DFT results

## Pd3Zn (Pm-3m, no. 221)
DFT (r2SCAN) results
modulus of elasticity in shear: 35 GPa
E: 99 GPa

## Cs2Cu3Au3S4 (P-3m1, no. 164)
r2SCAN+rVV10 results
theoretical smallest direct gap: 1.89 eV

## Gd3O(CO3)3(OH) (P31c, no. 159)
PBEsol, at the ground state's structure results
predicted Ce³⁺ 5d level position below the host CBM: 0.86 eV

## Zr5Os4 (I-43m)
DFT (r2SCAN) results
modulus of elasticity in shear: 84 GPa
E: 219 GPa